DFT results

r2SCAN+rVV10 predicts that a substrate-free film of 10 cation layers cut parallel to (11-20) from a wurtzite-type GaN crystal (P63mc) (H2O coverage of 3 per 29 Å² on each side) (remark: not checked against measurements) has a cation-plane spacing d(1–2), numbered from the outermost plane, mean of top and bottom of 2.444 angstrom, a cation-plane spacing d(2–3), numbered from the outermost plane, mean of top and bottom of 1.618 angstrom, a cation-plane spacing d(3–4), numbered from the outermost plane, mean of top and bottom of 1.576 angstrom, a cation-plane spacing d(4–5), numbered from the outermost plane, mean of top and bottom of 1.597 angstrom and a cation-plane spacing d(5–6), numbered from the outermost plane, mean of top and bottom of 1.585 angstrom. r2SCAN+rVV10 gives a free-standing (11-20) film of 10 cation layers cut from wurtzite (P63mc) ZnO (with 1 × (O replaced by 2 Cl) on each face per 29 Å² cell) (remark: not checked against measurements) a cation-plane spacing d(1–2), numbered from the outermost plane, mean of top and bottom of 1.778 angstrom, a cation-plane spacing d(2–3), numbered from the outermost plane, mean of top and bottom of 1.510 angstrom, a cation-plane spacing d(3–4), numbered from the outermost plane, mean of top and bottom of 1.678 angstrom, a cation-plane spacing d(4–5), numbered from the outermost plane, mean of top and bottom of 1.578 angstrom and a cation-plane spacing d(5–6), numbered from the outermost plane, mean of top and bottom of 1.647 angstrom.